compound	symmetry	system	method	remark	result
AuCoIn	#74	-	PBEsol	without LO-TO splitting	top optical phonon 267 cm⁻¹
La2OS2	#72	-	PBEsol	-	hole mass (harmonic mean over directions) 0.657 m_e; shear modulus (Hill average) 31.96 GPa; Young's modulus (Hill average) 85.03 GPa; Poisson's ratio (Hill average) 0.330; longitudinal speed of sound in a polycrystal 4.795 km/s
AuBa2P2Pd	#187	pressure: 4 GPa	HSE06	without LO-TO splitting	top optical phonon 271 cm⁻¹
SnPbSi2O8	Cmmm	-	PBEsol	doubtful	static permittivity 15.8